DFT results

At the r2SCAN ΔSCF level, the S_P defect in zinc-blende GaP (F-43m, #216) (charge +1, atom: P with 4 Ga at 2.34 to 2.38 Å, 3.9 Å from the defect) (remark: such values missed their lab check, which had only other elements; one k-point can split like atoms by about 0.3 eV) shows a change in phosphorus 2p binding energy from its perfect-crystal value of 0.34 eV, a P 2p initial-state CLS vs. defect-free bulk of 0.34 eV and a final-state contribution to the P 2p core-level shift relative to the perfect crystal of 0.00 eV.